Calculated properties

- the gas-phase oxidative addition Ru(C6H6) + NH3 → RuH(C6H6)(NH2): transition-state theory with Eckart tunneling on ωB97M-V//ωB97X-D3(BJ) (ωB97X-V for some structures) (remark: this method missed its lab check on rates; needs a change of spin, so may be far slower; may be far slower at low pressure) log10 of the rate constant in cm³ molecule⁻¹ s⁻¹ (100 °C, triplet path, high-pressure limit) -15.3, log10 of the rate constant in cm³ molecule⁻¹ s⁻¹ (200 °C, triplet path, high-pressure limit) -14.7, log10 of the rate constant in cm³ molecule⁻¹ s⁻¹ (300 °C, triplet path, high-pressure limit) -14.2, log10 of the rate constant in cm³ molecule⁻¹ s⁻¹ (400 °C, triplet path, high-pressure limit) -13.9
- interstitial H2 molecule in amorphous In-Ga-Zn oxide (In:Ga:Zn = 3:1:2), mean across sites adjacent to voids: r2SCAN + transition-state theory (remark: a learned potential made the glass; not checked against measurements) log10 of the lowest-barrier hop's rate per second (charge 0, from H2 to one H on metal and a hydroxyl, at 100 °C) 5.2, log10 of the lowest-barrier hop's rate per second (charge 0, from H2 to one H on metal and a hydroxyl, at 250 °C) 7.1, log10 of the lowest-barrier hop's rate per second (charge 0, from H2 to one H on metal and a hydroxyl, at 400 °C) 8.1
- Pca2₁ ZrO2 with 6.25% Ba on cation sites, compensated by vacancies on 3.12% of O sites, (111) layer strained biaxially by -2%, random alloy modelled by a single Zr30Ba2O62 SQS, no domain walls, long axis as 1 and polarization direction as 3, fluorite taken as the nonpolar reference: r²SCAN (remark: not checked against measurements) piezoelectric constant e33 -2.26 C/m², piezoelectric constant e31 -1.43 C/m², piezoelectric constant e32 -2.81 C/m², piezoelectric constant e15 -0.29 C/m², piezoelectric constant e24 0.59 C/m²
- atomic F adsorbed on Rh(111) precovered with 6.0 N per nm², 1.01 nm² cell: rev-vdW-DF2 (remark: the layer has a lower arrangement that the search missed) net Bader charge on the adsorbate -0.56 e, work function change on adsorption 0.39 eV, highest harmonic wavenumber of the adsorbate 483 cm-1
- the reaction CH2C* → CHC* + H* on Si-terminated hexagonal MoSi2(10-11): harmonic transition-state theory on optB88-vdW//rev-vdW-DF2 (remark: the same calculation in rev-vdW-DF2 missed its lab check on barriers) log10 of the forward rate constant in s⁻¹ (200 °C) -1.0, log10 of the forward rate constant in s⁻¹ (300 °C) 1.4, log10 of the forward rate constant in s⁻¹ (400 °C) 3.2, log10 of the backward rate constant in s⁻¹ (300 °C, per site at unit coverages) 0.4
- hydroxylated (0001) surface of α-Al2O3 at a bridging OH coverage of 15.3 nm⁻², band of the O-H stretch of OH bonded to two Al (the higher in wavenumber of 2 such; 2 modes per cell) at the reacting site before the step O-H* + HfCl4 → O-HfCl3* + HCl, in-plane cell area of 1.4 nm²: PBEsol (remark: such values missed their lab check in r2SCAN+rVV10) harmonic wavenumber (intensity-weighted mean) 3757 cm-1
- transition state in the aqueous oxidation of the Ge-Si bond of GeH(SiH3)2-SiH3 (a cluster model of SiGe) by peracetic acid, 3 further explicit waters, etchant at 1 mol/L, one-step oxidation; at this point: Ge-O forms, Si-O forms, Ge-Si breaks, O-O breaks and H transfer: B3LYP-D4/C-PCM Ge-Si distance (bond to the leaving group) 2.502 Å, magnitude of the imaginary frequency 482 cm-1, Ge-O distance (forming bond) 2.665 Å, angle between the forming bond and the bond to the leaving group 42 degrees
- AlMe3 adsorbed on bare zinc-blende ZnS(110), adsorbed without dissociation, 0.82/nm²: HSE06-D3//r2SCAN+rVV10 (remark: the same calculation in r2SCAN+rVV10 missed its lab check; counts from the monomer, though the vapour can be largely dimers) adsorption energy (negative if bound) -1.30 eV
- inward diffusion of H at the Pd(100) surface, 1.6 H atoms/nm², from its most stable site on the surface to that up to 2.15 Å deep: rev-vdW-DF2 overall barrier (without zero-point energy) 0.40 eV, zero-point correction to the barrier -0.01 eV, rate prefactor (300 °C) 5.2e+12 s⁻¹
- bare RuAl(110) surface, surface Ru atom (bonded to 6 Al and 4 Ru, and to C and Ga of the adsorbate; 0.2 Å above the adsorbate-free surface's top heavy atom; one of 2 alike) beside intact adsorbed GaMe3, coverage 1.00 × 10¹⁴ cm⁻²: r2SCAN on r2SCAN+rVV10 geometries (remark: at best metastable, as a reacted form is lower) Bader charge of Ru (ground state) -1.60 e, Bader charge of Ru (with the core hole, counting its charge) -1.43 e, range of the initial-state Ru 3d5/2 shifts over the like atoms (highest less lowest) 0.07 eV
- W (tungsten) (No. 229), Mn_W at the unstable stacking fault along the 1/2[1-11] slip path on (110): PBEsol on r2SCAN geometries (remark: not checked against measurements; this method finds another magnetic state) segregation energy (on the site nearest the fault plane, negative if bound) -0.399 eV
- β-Si3N4(0001) surface with 6.0 NH2 and 6.0 NH groups per nm², surface N atom (bonded to Si, and to Mo of the adsorbate; accepting an H bond from N; level with the adsorbate-free surface's top heavy atom) beside the adsorbed product of the step N-MoF5* + N2H4 → N-MoF4(NHNH2)* + HF (earlier: MoF6 binds at N-H and loses F as HF), coverage 0.67 × 10¹⁴ cm⁻²: r2SCAN+rVV10 (remark: the product may have lower forms) bond length N-Si 1.73 Å, bond length N-Mo (to the adsorbate) 1.77 Å, hydrogen-bond length from H to its acceptor (accepted from N) 1.86 Å
- one niobium atom on free-standing graphene with a double vacancy whose 4 edge atoms are replaced by oxygen, at the relaxed adatom position: r2SCAN+rVV10 (remark: this method missed its lab check) distance from the sheet's mid-plane 0.78 Å
- monoclinic zirconia (No. 14), V_O-mediated S_O diffusion, path: the lowest for long-range travel within one plane, charge +2: PBEsol (remark: a rival form or path lies close; not checked against measurements) migration volume (positive if pressure raises the barrier) 2.2 Å³, slope of the migration barrier with tensile biaxial strain in the (001) plane 4 meV/%, slope of the migration barrier with tensile strain under uniaxial stress along [100] 53 meV/%
- Ag impurity at the Sigma 3 (111) symmetric tilt boundary about [1-10] in bcc Mo, A = 0.69 nm² per solute: RPBE (remark: the same calculation in r2SCAN missed its lab check) segregation energy from a substitutional site in bulk Mo (negative if bound) (most stable site) -1.21 eV
- Nb(CH3O) on the Si-terminated (10-12) surface of NbSi2: rev-vdW-DF2 shortest bond from adsorbate Nb to surface Si 2.57 Å, shortest bond from adsorbate Nb to surface Nb 3.23 Å, C-H bond length within the adsorbate 1.10 Å, Nb-O bond length within the adsorbate 1.88 Å, C-O bond length within the adsorbate 1.41 Å